Q: What does rev-vdW-DF2 give for Cd1 Hg1 S2 [P2$_{1}$/m, #11]?
A: The hole effective mass (harmonic mean over directions) is 0.276 m₀.

Q: What does r2SCAN meta-GGA give for Ag2 Al1 Ga1 Se6 Zn2 [P1, #1]?
A: The hole effective mass (harmonic mean over directions) is 0.895 m₀.

Q: What does rev-vdW-DF2 give for N1 O5 V1 [P4/nmm, #129]?
A: The hole effective mass (harmonic mean over directions) is 2.011 m₀ and the median photon energy hν for optical transitions is 4.682 eV.

Task: estimate the DFT-LDA result for Ga1 Na1 S2 [I$\bar{4}$2d, #122] (fixed AgGaS$_{2}$ cell) (remark: doubtful).
Answer: hole effective mass (harmonic mean over directions) 0.699 m₀

Q: What does M11-L give for N3 P1 Si2 [P2$_{1}$, #4]?
A: The hole effective mass (harmonic mean over directions) is 0.935 m₀ and the median photon energy hν for optical transitions is 6.948 eV.

Task: estimate the r2SCAN meta-GGA result for Pb3 Sn1 Te4 [C2/m, #12] (under biaxial strain of +1% in the (001) plane, other dimensions fixed) (remark: doubtful).
Answer: hole effective mass (harmonic mean over directions) 0.121 m₀

Task: estimate the DFT (PBEsol) result for KMgBiI6 [P312] (remark: doubtful).
Answer: hole effective mass (harmonic mean over directions) 2.218 m₀

Q: What does rev-vdW-DF2 give for Mg2Ta2O7 [C2/m] (-1.5% uniaxial strain along [100])?
A: The hole effective mass (harmonic mean over directions) is 1.608 m₀.